RuIr in C2/m, no. 12 | DFT-PBEsol | average volume per atom 13.7 Å^3/atom